First-principles data

r2SCAN meta-GGA predicts that an In atom (with a share of the trapped electrons; neighbours O at 2.17, 2.23, 2.29 and 2.30 Å; nearest metal Zn at 3.01 Å; 4.04 Å from the defect) at interstitial H (charge -1; as a hydroxyl; nearest metals Ga at 2.3 Å, Zn at 2.4 Å, Zn at 2.7 Å, Ga at 2.8 Å and In at 2.9 Å) in amorphous InGaZnO4 of low density (5.53 g/cm³) (remark: a learned potential made the glass; metals trap two of the electrons, and in HSE06 such forms are almost never as stable as charge +1) has a gain of s electrons in the atom's sphere (relative to the same atom without the defect) of 0.12.